DFT results

DFT-HSE06 predicts that the point defect Pt(Hf) in HfO₄Si [I4₁/amd, #141] has a distance from the Pt atom to its nearest neighbour, O (charge +2) of 1.93 Å, a displacement of the Pt atom from the lattice site (charge +2) of 0.48 Å, a distance from the Pt atom to its nearest neighbour, O (charge +1) of 1.96 Å, a displacement of the Pt atom from the lattice site (charge +1) of 0.44 Å, a distance from the Pt atom to its nearest neighbour, O (charge 0) of 1.96 Å and a displacement of the Pt atom from the lattice site (charge 0) of 0.47 Å. DD-RSH-CAM gives Pt on Ti's site in rhombohedral BaTiO3 [R3m] a distance from the Pt atom to its nearest neighbour, O (charge +4) of 1.93 Å, a displacement of the Pt atom from the lattice site (charge +4) of 0.30 Å, a distance from the Pt atom to its nearest neighbour, O (charge +2) of 1.93 Å, a displacement of the Pt atom from the lattice site (charge +2) of 0.24 Å, a distance from the Pt atom to its nearest neighbour, O (charge +1) of 1.91 Å and a displacement of the Pt atom from the lattice site (charge +1) of 0.21 Å.